DFT results

formula, space group, system, theory, result
KTlAu2I4, I222, -1.2% (010) biaxial strain, r2SCAN, volume 38.9 Å³/atom
HfN (hafnium mononitride), P-62m, -1.5% (0001) biaxial strain, r2SCAN, strain normal to the (0001) plane 0.735 %
Cu3AsTe4, Pmn21, -0.75% (001) biaxial strain, HSE06, calculated band gap 0.00 eV
TlInF6, R-3, -, r2SCAN, volume 15.0 Å³/atom